DFT results

Crystal & Space group & Functional & Remark & Result \\
\hline
MnCdV$_2$O$_7$ & C2 & PBEsol0 & doubtful: it includes the strain energy of another functional's geometry & formation energy referenced to the C2/m phases of Mn$_2$V$_2$O$_7$ and Cd$_2$V$_2$O$_7$ -0.159 meV/atom \\
K$_2$Pt$_4$Se$_3$S$_3$ & Cm & DFT-PBE & doubtful & electron effective mass 0.42 m_e \\